{"formula": "Ga9NAs8", "sg": "P31m", "case": "neutral interstitial H atom, 36-atom simulation cell, with respect to the elemental phases", "xc": "PBEsol", "E_f [eV]": 0.43}
{"formula": "Al3N2P", "sg": "Cm", "case": "neutral P-on-Al antisite (site 5 of 6), 36-atom simulation cell, with respect to the elemental phases", "xc": "r2SCAN", "E_f [eV]": 4.15}
{"formula": "Ca2CoTeO6", "sg": "P21/c", "case": "neutral O vacancy (site 3 of 3), 40-atom cell, from the pure elements", "xc": "HSE06", "E_f [eV]": 3.41}
{"formula": "Cd5Mg2STe6", "sg": "Cm", "case": "neutral Te vacancy (site 1 of 6), 28-atom simulation cell, with respect to the elemental phases", "xc": "optB88-vdW", "remark": "doubtful: it includes the strain energy of another functional's geometry", "E_f [eV]": 2.49}
{"formula": "SrPbSn2O6", "sg": "Imm2", "case": "neutral Sn vacancy, 30-atom cell, from the pure elements", "xc": "HSE06", "E_f [eV]": 7.05}
{"formula": "Y2FrF7", "sg": "Cmmm", "case": "neutral F vacancy (site 3 of 3), 30-atom simulation cell, with respect to the elemental phases", "xc": "PBEsol", "E_f [eV]": 6.40}
{"formula": "Al6CuCo5", "sg": "Cmmm", "case": "neutral Co vacancy (site 2 of 3), 36-atom simulation cell, with respect to the elemental phases", "xc": "PBEsol", "E_f [eV]": 1.11}
{"formula": "GaMnMoC", "sg": "P6_3mc", "case": "neutral Mo-on-Ga antisite, 32-atom simulation cell, with respect to the elemental phases", "xc": "r2SCAN+rVV10", "E_f [eV]": 1.89}
{"formula": "RuYKH6", "sg": "F-43m", "case": "neutral Y-on-Ru antisite, 72-atom simulation cell, with respect to the elemental phases", "xc": "vdW-DF2", "remark": "doubtful: it includes the strain energy of another functional's geometry", "E_f [eV]": 2.44}
{"formula": "Pt5YAs", "sg": "P4/mmm", "case": "neutral Pt-on-As antisite, 28-atom simulation cell, with respect to the elemental phases", "xc": "HSE06", "remark": "doubtful: it includes the strain energy of another functional's geometry", "E_f [eV]": 2.25}
{"formula": "ordered Ga0.125Al0.875Sb", "sg": "Cm", "case": "neutral Sb vacancy (site 4 of 8), 32-atom simulation cell, with respect to the elemental phases", "xc": "r2SCAN", "E_f [eV]": 3.60}
{"formula": "Ni5Co3", "sg": "P2/m", "case": "neutral Co-on-Ni antisite (site 1 of 3), 32-site supercell, μ_Ni at the Ni-rich limit", "xc": "HSE06", "remark": "doubtful: it includes the strain energy of another functional's geometry", "E_f [eV]": -0.65}
{"formula": "Ta3Mo5", "sg": "Im-3m", "case": "neutral H interstitial, 32-atom cell, Ta-rich", "xc": "HSE06", "remark": "doubtful: it includes the strain energy of another functional's geometry", "E_f [eV]": -0.09}
{"formula": "V4PS8", "sg": "F-43m", "case": "neutral V-on-S antisite (4-fold site), 26-atom cell, from the pure elements", "xc": "PBEsol", "E_f [eV]": 2.03}
{"formula": "ordered Cd0.125Zn0.875S0.875Se0.125", "sg": "Pm", "case": "neutral S self-interstitial, 32-atom simulation cell, with respect to the elemental phases", "xc": "MACE-MPA-0 (machine-learned potential)", "remark": "doubtful", "E_f [eV]": 1.81}
{"formula": "RbVP2S7", "sg": "C2", "case": "neutral V interstitial, 33-atom cell, from the pure elements", "xc": "MACE-MPA-0 (machine-learned potential)", "remark": "doubtful: a label or description may not fit the structure that was computed", "E_f [eV]": -0.29}
{"formula": "Co3IrSc2", "sg": "R-3m", "case": "neutral Sc-on-Ir antisite, 24-atom simulation cell, with respect to the elemental phases", "xc": "optB88-vdW", "remark": "doubtful: it includes the strain energy of another functional's geometry", "E_f [eV]": 2.41}
{"formula": "ordered Ge0.5Si6.5C", "sg": "Cm", "case": "neutral Si vacancy (site 4 of 10), 32-atom simulation cell, with respect to the elemental phases", "xc": "vdW-DF-C09", "remark": "doubtful: it includes the strain energy of another functional's geometry", "E_f [eV]": 0.92}
{"formula": "Ti2V2GeSi", "sg": "P4mm", "case": "neutral Ge-on-Ti antisite (next to 4 Ge and 1 Si), 24-atom cell, from the pure elements", "xc": "LDA", "remark": "doubtful: it includes the strain energy of another functional's geometry", "E_f [eV]": 3.38}
{"formula": "Pd3Mg4", "sg": "R-3", "case": "neutral Mg vacancy (next to 7 Mg and 7 Pd), 28-site supercell, μ_Mg at the Mg-rich limit", "xc": "r2SCAN", "remark": "doubtful: a label or description may not fit the structure that was computed", "E_f [eV]": 0.17}
{"formula": "Ge7Si", "sg": "Pm", "case": "neutral Si vacancy (site 1 of 2), 32-atom cell, Si-rich", "xc": "PET-OMat-S (machine-learned potential)", "E_f [eV]": 2.29}
{"formula": "TaHf5C2", "sg": "P3m1", "case": "neutral interstitial O atom, 32-atom simulation cell, with respect to the elemental phases", "xc": "SevenNet-l3i5 (machine-learned potential)", "E_f [eV]": -5.10}
{"formula": "Sc2AsSe", "sg": "P4/mmm", "case": "neutral As vacancy, 32-atom cell, from the pure elements", "xc": "r2SCAN+SOC", "remark": "doubtful: it includes the strain energy of another functional's geometry", "E_f [eV]": 3.76}
{"formula": "AlGaScN3", "sg": "Cmc2_1", "case": "neutral Sc vacancy, 24-atom simulation cell, with respect to the elemental phases", "xc": "mBEEF", "remark": "doubtful: it includes the strain energy of another functional's geometry", "E_f [eV]": 8.70}